Computed values

PBEsol+DMFT predicts that orthorhombic Y4Co3Zn [#25] (+0.5% (010) biaxial strain) has a largest persistent d-electron local moment in the paramagnet of 0.347 μB, a maximum instantaneous local moment of a d shell of 1.462 μB and a QP mass enhancement of 1.350.

DFT-LDA gives WOBr2I2 [P-1] (P-1 order with 57% unlike pairs) (remark: doubtful: it includes the strain energy of another functional's geometry) an energy per atom referenced to the C2/m atomic arrangement of 7.281 meV per atom.

HSE06 hybrid DFT gives triclinic ordered CdAs0.75P1.25 [#1] a cell volume per atom of 25 A^3/atom.

rev-vdW-DF2 predicts that trigonal NbSnS2Se2 [#164] (-0.5% (0001) biaxial strain) has a cell volume per atom of 22 A^3/atom.

DFT (PBEsol) gives orthorhombic Re5Fe [#65] a spin polarization near the Fermi level of -5.18 %, a modulus of rigidity (Hill average) of 175.8 GPa, a Hill Young's modulus EH of 454.4 GPa, a Poisson's ratio (Voigt–Reuss–Hill average) of 0.292, an isotropic aggregate VP of 5.516 km/s and a transverse elastic wave velocity in the polycrystal of 2.990 km/s.

HSE06 hybrid DFT predicts that PuOF [P4/nmm] (remark: doubtful) has a calculated Eg of 2.1 eV.

r2SCAN meta-GGA predicts that tetragonal LaAu2Cd2 [#139] (at the lattice parameters of LaAu2Zn2) has a second-order elastic constant C33 of 221.2 GPa, a second-order elastic constant C44 of 34.14 GPa and a Poisson's ratio (Voigt–Reuss–Hill average) of 0.445.

DFT (PBEsol) gives Fe6GaGe [P-6m2] (remark: doubtful: two programs disagree under PBEsol) an index of refraction at 589 nm of 3.094, an extinction coefficient at 589 nm of 3.773 and an extinction coefficient at 193 nm of 2.275.

HSE06+BSE gives monoclinic YAlCl6 [#5] a binding energy of the lowest zero-momentum exciton of 1.459 eV, an energy of the lowest optically active exciton of 4.755 eV and a refractive index at 589 nm including excitonic effects of 1.888.

DFT (PBEsol) predicts that orthorhombic Ta2InSe2S2 [#44] has a density of states within about 0.4 eV of the Fermi energy of 0.430 states/eV per atom.

SevenNet-l3i5 (machine-learned potential) predicts that tetragonal Sr3Sc2O5Te [#123] (remark: without LO-TO splitting) has a top zone-centre optical mode of 682 cm^-1.

r2SCAN meta-GGA gives Na2Li2CaBi2 [R-3m] a cell volume per atom of 27 A^3/atom.